Tl2CeYS4 (P2/m, No. 10)
functional: r2SCAN+rVV10
formation energy per atom: -1.70 eV atom⁻¹

ScPTe (Pmm2)
functional: r2SCAN+rVV10
interband contribution to ε2 at 0.5 eV: 9.2
interband contribution to ε2 at 0.75 eV: 10
interband contribution to ε2 at 1 eV: 7.4
interband contribution to ε2 at 1.25 eV: 8.1
interband contribution to ε2 at 1.5 eV: 8.8
interband contribution to ε2 at 2 eV: 12

NpO2I (P21/m, No. 11)
functional: r2SCAN+rVV10 shifted to the HSE06 gap
calculated E_onset − Eg: 0.13 eV
direct absorption edge (α = 10 μm⁻¹): 2.14 eV
α at 589 nm (direct transitions only): 8.7 per μm
ideal solar cell efficiency η (thickness L = 0.5 μm, direct absorption): 26.1 %

Sc5AgIn6 (Immm)
functional: DFT-r2SCAN
In 5p orbital occupancy per atom: 2.4
occupied In 5p band center relative to the Fermi level: -2.64 eV

Ba2AgZn7 (P-4m2)
functional: DFT-r2SCAN
elastic constant C11: 72.3 GPa
elastic constant C12: 24.4 GPa
elastic constant C13: 44.0 GPa
elastic constant C33: 40.4 GPa
elastic constant C44: 19.0 GPa
elastic constant C66: 2.1 GPa

Sc2V3Si4 (P41212, No. 92)
functional: DFT-r2SCAN
DOS at the Fermi level: 0.42 per eV per atom

VMn4Co10Si5 (R-3m, No. 166)
functional: DFT-r2SCAN
remark: metallic, and in good metals electrons carry most of the heat
K/μ: 1.85
longitudinal speed of sound: 7.29 km/s
transverse acoustic velocity: 4.09 km/s
mean acoustic wave velocity: 4.55 km/s
ΘD: 610 K
minimum lattice contribution to the thermal conductivity: 1.7 W m-1 K-1

rock-salt tin monoarsenide (Fm-3m, No. 225)
functional: DFT-r2SCAN
ωp: 8.83 eV
root-mean-square Fermi velocity: 15.2 ×10⁵ m/s
ρ·λ: 9.62 ×10⁻¹⁶ Ω m²

RbYbBr3 (Pnma, No. 62)
functional: r2SCAN+rVV10
rigidity modulus: 10.8 GPa
Young's modulus: 28.0 GPa
Poisson's ratio ν: 0.30
density ρ: 4.87 g/cm³
bulk modulus −V(∂P/∂V): 22.7 GPa
elastic anisotropy index Aᵁ: 0.80

Y6C2O3N (C2/m, No. 12)
functional: DFT-r2SCAN
N 2p orbital occupancy per atom: 4.2
occupied N 2p band center relative to the Fermi level: -3.56 eV

SrMgAgSi2 (I-4m2)
functional: DFT-r2SCAN
electric field gradient Vzz at Sr: 2.29 ×10²¹ V/m²
asymmetry parameter η of the Sr EFG tensor: 0.00
size of the Sr NMR quadrupolar coupling CQ: 16.9 MHz
highest nuclear quadrupole resonance frequency of strontium: 2.81 MHz
electric field gradient Vzz at Mg: -0.87 ×10²¹ V/m²
asymmetry parameter η of the Mg EFG tensor: 0.00

Cs2TlP (Imm2, No. 44)
functional: r2SCAN+rVV10
splitting of the top two valence bands: 0.34 eV

Rb2PtI4Br2 (I4/mmm, No. 139)
functional: r2SCAN+rVV10
electron band mass: 0.38 mₑ

Mg6Pd10Cu (P-31m, No. 162)
functional: DFT-r2SCAN
interband contribution to ε2 at 3 eV: 9.6
interband contribution to ε2 at 5 eV: 4.1

Tm5Si3C (P63/mcm, No. 193)
functional: DFT-r2SCAN
ε′(633 nm): 6.5
optical dielectric constant (imaginary part, 633 nm): 13

SrYO(BO3) (Pnma)
functional: DFT-r2SCAN
electric field gradient Vzz at B: 2.71 ×10²¹ V/m²
asymmetry parameter η of the B EFG tensor: 0.02
size of the B NMR quadrupolar coupling CQ: 2.66 MHz
highest nuclear quadrupole resonance frequency of boron: 1.33 MHz